Calculated properties

Y2NiFeO6 (P21/c) was studied in r2SCAN+U (remark: metallic, and in good metals electrons carry most of the heat), where its bulk over shear modulus equals 2.46, its longitudinal sound speed equals 6.96 km/s, its transverse sound speed equals 3.57 km/s, its mean sound speed equals 4.00 km/s, its Debye temperature equals 536 K and its minimum lattice thermal conductivity equals 1.6 W/(m K).

Within r2SCAN, WFe5Pt6 (Cmmm) is found to have a states at Fermi level with spin-orbit coupling of 0.53 per eV per atom and a cohesive energy with spin-orbit coupling of 5.41 eV/atom.

MnFe2Co3 (P4/mmm) was studied in r2SCAN, where its shear modulus equals 126 GPa, its Young's modulus equals 315 GPa, its Poisson ratio equals 0.25, its density equals 8.25 g/cm³, its hydrostatic bulk modulus equals 207 GPa and its universal anisotropy index equals 0.35.

AuIrSe4 (P2/m) was studied in r2SCAN, where its electron effective mass equals 0.34 electron masses.